| crystal | space group | system | theory | remark | result | expt. |
|---|---|---|---|---|---|---|
| tetragonal TaMoN | No. 129 | - | DFT-LDA | - | ΔHf -1.03 eV atom⁻¹ | - |
| orthorhombic ScCrGe2 | No. 55 | neutral Sc vacancy defect (VSc) | DFT (r2SCAN) | - | vacancy-induced Δμ_tot 0.00 Bohr magnetons | - |
| monoclinic Ca3Al8ZrO16 | No. 8 | no spin | DFT (r2SCAN) | - | D_calc 3.95 g/cm^3; cohesion energy 6.26 eV atom⁻¹; electronic DOS g(EF) 0.273 per eV per atom | - |
| cubic Er2Mn2O7 | No. 227 | - | DFT (r2SCAN) | 4f levels left out | computed lowest direct bandgap 2.17 eV | - |
| cubic Cs2NaGdI6 | No. 225 | - | hybrid DFT (HSE06) | - | computed lowest direct bandgap 3.98 eV | - |
| CaFe2O6 | P-31m | - | DFT (r2SCAN) | - | volume per atom 11.3 A^3/atom | - |
| HfGeTe4 | Cmc21 | (041) surface | r²SCAN+rVV10 | - | surface energy σ 0.27 J/m² | - |
| tetragonal Cs2K2Au | No. 123 | - | r²SCAN+rVV10 | - | D_calc 2.64 g/cm^3; ΔE vs. competing phases 44 meV/atom; cohesion energy 1.53 eV atom⁻¹; electronic DOS g(EF) 0.52 per eV per atom | - |
| tetragonal Ca15Cu16FeO32 | No. 139 | - | r²SCAN+U | - | ΔHf -1.97 eV atom⁻¹ | - |
| rhombohedral Sc3CrO6 (0001) surface | No. 148 | - | r²SCAN+U | - | surface energy σ 1.61 J/m² | - |
| Sr19In9N9 | C2/m | - | r²SCAN+rVV10 | - | D_calc 4.74 g/cm^3; ΔE vs. competing phases 15 meV/atom; cohesion energy 3.50 eV atom⁻¹; electronic DOS g(EF) 0.16 per eV per atom | - |
| monoclinic Cu2SiS3 | - | - | DFT (r2SCAN) | - | D_calc 3.99 g/cm^3; ΔE vs. competing phases 6 meV/atom; cohesion energy 4.10 eV atom⁻¹ | density = 3.63 g/cm³ (low-temperature) |
| pseudowollastonite-type SrSiO3 | - | interstitial B (B(i)) | DFT (r2SCAN) | - | relaxation volume of one B interstitial 6.5 Å3; difference in total cell magnetic moment (with minus without one interstitial B atom) 1 Bohr magnetons | - |
| orthorhombic Lu2W3O12 | No. 60 | - | r²SCAN+U, at the ground state's structure | - | estimated depth of the Ce³⁺ 5d level below the conduction band edge 0.40 eV | - |
| rhombohedral UTaC2 | No. 166 | - | DFT (r2SCAN) | - | ΔHf -0.60 eV atom⁻¹ | - |
| monoclinic Cu2CdSnSeS3 | No. 8 | interstitial H (H(i)) | r²SCAN, against HSE06's band edges | - | E_f(H_i⁺, EF = E_VBM) 0.86 eV | - |
| U2O2Se | P-3m1 | - | DFT (r2SCAN) | - | shear modulus of elasticity 65 GPa; Young modulus 161 GPa | - |
| rhombohedral B6P | No. 166 | - | r²SCAN+rVV10 | - | ΔHf -0.33 eV atom⁻¹ | formation enthalpy = -129.7 kJ/mol (298 K, from white phosphorus; uncertainty up to 25 kcal/mol; assumed Debye temperature used, vapour equilibrium) |
| β-Gd2Mo3O12 | No. 113 | interstitial Ne (Ne(i)) | DFT (r2SCAN) | - | Eb of one added Ne atom 0.07 eV; relaxation volume of one Ne interstitial 0.9 Å3; difference in total cell magnetic moment (with minus without one interstitial Ne atom) 0.00 Bohr magnetons | - |
| Cu15VMo8O32 | P1 | - | DFT (r2SCAN) | - | volume per atom 14.0 A^3/atom | - |
| zinc-blende AlP | - | - | derived from HSE06, and from the study of doping limits (r²SCAN, against HSE06's band edges) | - | energy difference between the n-type and p-type doping limits 3.40 eV | - |
| tetragonal AgZn2AlSe4 | No. 121 | neutral Se vacancy defect (VSe), Se-rich | DFT (r2SCAN) | - | defect formation energy 3.08 eV | - |
| antiperovskite Sc3InN | Pm-3m | (100) surface | RPBE | - | DFT-RPBE adsorption energy E_ads of N -2.97 eV | - |
| Na6Sn2Se7 | C2/c | - | r²SCAN+rVV10 | - | shear modulus of elasticity 10 GPa; Young modulus 25 GPa | - |